Compound	Case	Method	Remark	Result
amorphous In-Ga-Zn oxide (In:Ga:Zn = 4:1:1)	In atom (bonded to 6 O; 2.58 Å from the defect) at interstitial H (charge -1; as a hydroxyl; nearest metals Zn at 2.3 Å, In at 2.6 Å, In at 2.6 Å, Zn at 2.9 Å and In at 3.0 Å)	r2SCAN meta-GGA	not checked against measurements; a learned potential made the glass; it may ionize in a larger cell; metals trap two of the electrons, and in HSE06 such forms are almost never as stable as charge +1; without the cell's charged background, about 0.2 eV higher per unit of positive charge; with the core hole its sign may differ	initial-state In 1s binding-energy shift (relative to its element's mean in the defect-free film) -0.12 eV; initial-state In 1s binding-energy shift (relative to the same atom without the defect) -0.06 eV
InGaZnO4 (amorphous, low density, 4.75 g/cm³)	In atom (neighbours O at 2.07, 2.10, 2.17, 2.17 and 2.41 Å; nearest metal Zn at 3.06 Å; 2.32 Å from the defect) at an O vacancy (charge +2; the missing O was bonded to 2 In and 1 Ga; nearest metals Ga at 2.1 Å, In at 2.3 Å, In at 3.2 Å, In at 3.2 Å and Zn at 4.0 Å)	r2SCAN meta-GGA	not checked against measurements; a learned potential made the glass; includes a lasting rearrangement of the glass; without the cell's charged background, about 0.2 eV higher per unit of positive charge; with the core hole its sign may differ	initial-state In 1s binding-energy shift (relative to its element's mean in the defect-free film) 0.54 eV; initial-state In 1s binding-energy shift (relative to the same atom without the defect) 0.73 eV
amorphous indium zinc oxide with an atomic In:Zn ratio of 5:1	In atom (bonded to 6 O; 3.77 Å from the defect) at an O vacancy holding one H (charge +1; as H on metal; the missing O was bonded to 4 In; nearest metals In at 2.1 Å, In at 2.2 Å, In at 2.2 Å, In at 2.4 Å and In at 3.8 Å)	r2SCAN meta-GGA	not checked against measurements; a learned potential made the glass; includes a lasting rearrangement of the glass; without the cell's charged background, about 0.2 eV higher per unit of positive charge; with the core hole its sign may differ	initial-state In 1s binding-energy shift (relative to its element's mean in the defect-free film) -0.47 eV; initial-state In 1s binding-energy shift (relative to the same atom without the defect) 0.03 eV
am-In2O3	In atom (neighbours O at 2.11, 2.11, 2.12, 2.18 and 2.19 Å; nearest metal In at 3.24 Å; 2.35 Å from the defect) at an O vacancy (charge +2; the missing O was bonded to 3 In; nearest metals In at 2.2 Å, In at 2.3 Å, In at 2.4 Å, In at 3.1 Å and In at 3.2 Å)	r2SCAN meta-GGA	not checked against measurements; a learned potential made the glass; without the cell's charged background, about 0.2 eV higher per unit of positive charge; with the core hole its sign may differ	initial-state In 1s binding-energy shift (relative to its element's mean in the defect-free film) 0.36 eV; initial-state In 1s binding-energy shift (relative to the same atom without the defect) 0.56 eV
amorphous In-Ga oxide (In:Ga = 3:1)	In atom (neighbours O at 2.08, 2.14, 2.19, 2.22, 2.22 and 2.23 Å; nearest metal In at 3.15 Å; 2.58 Å from the defect) at interstitial H (charge +1; as a hydroxyl; nearest metals In at 2.6 Å, In at 2.6 Å, In at 2.6 Å, In at 2.8 Å and In at 3.2 Å)	r2SCAN meta-GGA	not checked against measurements; a learned potential made the glass; includes a lasting rearrangement of the glass; without the cell's charged background, about 0.2 eV higher per unit of positive charge; with the core hole its sign may differ	initial-state In 1s binding-energy shift (relative to its element's mean in the defect-free film) -0.26 eV; initial-state In 1s binding-energy shift (relative to the same atom without the defect) -0.44 eV
amorphous indium gallium oxide with an atomic In:Ga ratio of 1:1	In atom (bonded to 5 O; 3.27 Å from the defect) at interstitial H (charge -1; as H on metal; nearest metals Ga at 1.5 Å, Ga at 1.7 Å, Ga at 2.9 Å, In at 3.0 Å and In at 3.3 Å)	r2SCAN meta-GGA	not checked against measurements; a learned potential made the glass; usually not the lowest form at this charge; without the cell's charged background, about 0.2 eV higher per unit of positive charge; with the core hole its sign may differ	initial-state In 1s binding-energy shift (relative to its element's mean in the defect-free film) -0.10 eV; initial-state In 1s binding-energy shift (relative to the same atom without the defect) 0.22 eV
amorphous oxide with a metal composition of In:Ga:Zn = 10:1:1	In atom (with a share of the trapped electrons; neighbours O at 2.15, 2.20, 2.28 and 2.33 Å; nearest metal Ga at 2.78 Å; 1.67 Å from the defect) at an O vacancy (charge 0; the missing O was bonded to 2 In and 1 Ga; nearest metals In at 1.7 Å, Ga at 1.8 Å, In at 2.6 Å, Zn at 3.7 Å and Ga at 3.8 Å)	r2SCAN meta-GGA	not checked against measurements; a learned potential made the glass; with the core hole its sign may differ	initial-state In 1s binding-energy shift (relative to its element's mean in the defect-free film) 0.80 eV; initial-state In 1s binding-energy shift (relative to the same atom without the defect) 0.62 eV
amorphous oxide with a metal composition of In:Ga:Zn = 3:1:1	In atom (bonded to 4 O; to 5 O without the defect; 2.86 Å from the defect) at an O vacancy holding one H (charge +1; as H on metal; the missing O was bonded to 2 In, 1 Ga and 1 Zn; nearest metals Ga at 1.8 Å, Zn at 2.3 Å, In at 2.6 Å, In at 2.9 Å and In at 3.1 Å)	r2SCAN meta-GGA	not checked against measurements; a learned potential made the glass; without the cell's charged background, about 0.2 eV higher per unit of positive charge; with the core hole its sign may differ	initial-state In 1s binding-energy shift (relative to its element's mean in the defect-free film) 0.28 eV; initial-state In 1s binding-energy shift (relative to the same atom without the defect) 0.04 eV
amorphous In-Zn oxide (In:Zn = 2:1)	In atom (bonded to 5 O; to 6 O without the defect; 2.98 Å from the defect) at interstitial H (charge -1; as H on metal; nearest metals In at 1.8 Å, In at 1.9 Å, Zn at 2.9 Å, In at 3.0 Å and In at 3.2 Å)	r2SCAN meta-GGA	not checked against measurements; a learned potential made the glass; usually not the lowest form at this charge; without the cell's charged background, about 0.2 eV higher per unit of positive charge; with the core hole its sign may differ	initial-state In 1s binding-energy shift (relative to its element's mean in the defect-free film) 0.25 eV; initial-state In 1s binding-energy shift (relative to the same atom without the defect) 0.13 eV
amorphous oxide with a metal composition of In:Ga:Zn = 3:2:1	In atom (bonded to 5 O; to 6 O without the defect; 3.87 Å from the defect) at interstitial H (charge +1; as a hydroxyl; nearest metals Ga at 2.4 Å, In at 2.6 Å, Ga at 2.7 Å, Ga at 3.1 Å and Ga at 3.2 Å)	r2SCAN meta-GGA	not checked against measurements; a learned potential made the glass; includes a lasting rearrangement of the glass; without the cell's charged background, about 0.2 eV higher per unit of positive charge; with the core hole its sign may differ	initial-state In 1s binding-energy shift (relative to its element's mean in the defect-free film) 0.30 eV; initial-state In 1s binding-energy shift (relative to the same atom without the defect) 0.08 eV
amorphous oxide with a metal composition of In:Ga:Zn = 2:1:2	In atom (neighbours O at 2.12, 2.18, 2.21, 2.23, 2.24 and 2.31 Å; nearest metal Ga at 3.11 Å), pristine structure from quench run 6	r2SCAN meta-GGA	not checked against measurements; a learned potential made the glass	initial-state In 1s binding-energy shift (relative to its element's mean in the defect-free film) 0.15 eV
amorphous oxide with a metal composition of In:Ga:Zn = 2:3:1	In atom (bonded to 4 O; to 5 O without the defect; 2.30 Å from the defect) at an O vacancy (charge +2; the missing O was bonded to 1 In, 1 Ga and 1 Zn; nearest metals Zn at 1.7 Å, Ga at 1.9 Å, In at 2.3 Å, Ga at 3.5 Å and Ga at 3.8 Å)	r2SCAN meta-GGA	not checked against measurements; a learned potential made the glass; without the cell's charged background, about 0.2 eV higher per unit of positive charge; with the core hole its sign may differ	initial-state In 1s binding-energy shift (relative to its element's mean in the defect-free film) 0.50 eV; initial-state In 1s binding-energy shift (relative to the same atom without the defect) 0.86 eV